Simulation summary

With PBEsol, we obtain for Fe3 Mn2 (Fmmm, no. 69) a density of electronic states g(E) within roughly 0.2 eV on either side of the Fermi level of 1.316 states/eV per atom, a spin polarization ratio near the Fermi energy of 47.44 % and a largest atomic spin magnetic moment of 2.215 μ_B.

Calculations on Au1 Cl3 In2 (P-3m1, no. 164) (under an applied pressure of 3 GPa) with HSEsol yield a calculated E_g of 1.40 eV.

As measured, AlN (P63mc) has a band gap of 6.0 eV (wurtzite, 300 K). With PBEsol0, we obtain for wurtzite AlN (P63mc) a calculated direct band gap of 6.182 eV.

With MACE-MPA-0 (machine-learned potential), we obtain for HgTe (F-43m) (-0.8% uniaxial strain along [110]) a strain energy of 0.301 meV atom⁻¹ and a σ (uniaxial, tension positive) of -0.324 GPa.